DFT results

Formula	Space group	System	Functional	Remark	Result
trigonal GaPbIO<sub>6</sub> (11-20) surface	No. 149	7.8 Å thin film	r2SCAN	-	surface energy 1.09 J/m²
monoclinic K<sub>2</sub>BaCd<sub>2</sub>Te<sub>4</sub> (010) surface	No. 12	9.2 Å thin film	GAM	-	electron affinity 3.05 eV
cubic NbCo<sub>7</sub>	No. 225	neutral cobalt vacancy (V<sub>Co</sub>) (next to 12 Co), 32-atom supercell, Nb-rich conditions	MACE-MPA-0 (machine-learned potential)	-	defect formation energy 2.43 eV
monoclinic Ga<sub>8</sub>N<sub>3</sub>P<sub>3</sub>Sb<sub>2</sub>	No. 6	neutral lithium interstitial defect (Li<sub>i</sub>), simulation box of 32 atoms	r2SCAN	-	theoretical gap between filled and empty levels 0.000 eV
orthorhombic Co<sub>2</sub>PtCu<sub>2</sub> (110) surface	No. 71	4.2 Å thin film	HSE06	doubtful: the cells may be in different spin or electronic states, so their differences needn't come from the stated change	density of states within about 0.2 eV of the Fermi level 0.221 states/eV per atom; spin polarisation near the Fermi level 21.59 %; largest spin moment on one atom 2.260 μB
terlinguaite (Hg<sub>2</sub>OCl)	-	neutral mercury vacancy (V<sub>Hg</sub>) (5-fold site), 32-site supercell, all Δμ = 0 relative to the elemental phases	r2SCAN	-	defect formation energy 2.50 eV
Pd2AuSi4	R-3m	(11-20) surface, 9.7 Å film	r2SCAN+SOC	-	density of states within about 0.2 eV of the Fermi level 0.338 states/eV per atom
SrNi<sub>4</sub>Sn<sub>2</sub>	-	(101) surface slab, approximately 8 Å thick, with Pd on the outermost Ni sites	HISS	-	theoretical band gap 0.00 eV
orthorhombic TaAu<sub>5</sub>	No. 38	-	HSEsol	-	theoretical band gap 0.00 eV
tetragonal MnCo<sub>2</sub>Al	No. 123	substitutional cadmium on the aluminum site (Cd<sub>Al</sub>), 1/8 substitution	r2SCAN	-	density of states within about 0.4 eV of the Fermi level 0.706 states/eV per atom; spin polarisation near the Fermi level -3.25 %; net spin moment of the cell 37.39 μB; largest spin moment on one atom 3.168 μB
hexagonal Sc<sub>5</sub>Sn<sub>3</sub>	No. 193	neutral scandium vacancy (V<sub>Sc</sub>) (15-fold site), simulation box of 32 atoms	r2SCAN	-	mean outward shift of the defect site's first shell of neighbours 0.003 Å; largest shift of a host atom 0.129 Å
tetragonal AgBO<sub>2</sub> (silver metaborate)	No. 122	-	PBEsol	-	bulk modulus 208 GPa
ThSi2-type yttrium disilicide	-	substitutional tantalum on the yttrium site (Ta<sub>Y</sub>), dopant: Ta, 5.56%	SCAN+rVV10	-	density of states within about 0.4 eV of the Fermi level 0.425 states/eV per atom
orthorhombic SnSeTe (010) surface	No. 62	8.1 Å thin film	PBEsol	-	ionization potential 4.94 eV
monoclinic Zr<sub>2</sub>Ti<sub>3</sub>Ge<sub>4</sub> (010) surface	No. 14	6.9 Å thin film	r2SCAN	-	mean distance to the nearest neighbour 2.612 Å; distance between the film's outermost nuclei 5.564 Å; shortest distance between two atoms 2.560 Å
CaMgO<sub>2</sub> (calcium magnesium oxide)	-	(010) surface slab, approximately 9 Å thick, with Cd on the outermost Mg sites	PBEsol	-	ionization potential 3.97 eV
tetragonal LaAu<sub>2</sub>Ge<sub>2</sub>	No. 139	neutral lanthanum vacancy (V<sub>La</sub>), simulation box of 25 atoms	HSE03	-	density of states within about 0.4 eV of the Fermi level 0.282 states/eV per atom
orthorhombic Sr<sub>2</sub>Ta<sub>2</sub>O<sub>7</sub> (strontium pyrotantalate)	No. 63	substitutional arsenic on the oxygen site (As<sub>O</sub>) (site 4 of 5), 1/28 substitution	MACE-MPA-0 (machine-learned potential)	-	substitution energy 6.28 eV
monoclinic AgAuCu<sub>2</sub>F<sub>12</sub>	No. 5	-	r2SCAN	-	mean distance from Au to its 6 nearest neighbours 2.033 Å
RbH4VO2F4	C2/c	neutral H vacancy (site 2 of 2), 24-atom cell, from the pure elements	HSE06	doubtful: it includes the strain energy of another functional's geometry	defect formation energy 1.64 eV
monoclinic NaGaAs	No. 12	-	HSE06	-	theoretical widest gap near the Fermi level 0.658 eV; theoretical gap between filled and empty levels 0.658 eV
rhombohedral Ag<sub>2</sub>CuAl<sub>2</sub>	No. 166	neutral aluminum vacancy (V<sub>Al</sub>), simulation box of 35 atoms	r2SCAN	-	mean outward shift of the defect site's first shell of neighbours -0.003 Å; largest shift of a host atom 0.121 Å
trigonal Rh<sub>2</sub>NiZn<sub>3</sub>	No. 164	-	LDA	-	density of states within about 0.4 eV of the Fermi level 0.578 states/eV per atom
H3OBr	-	neutral Br vacancy in a sheet, 35-atom cell, from the pure elements	MS-B86bl	doubtful: it includes the strain energy of another functional's geometry	defect formation energy 3.75 eV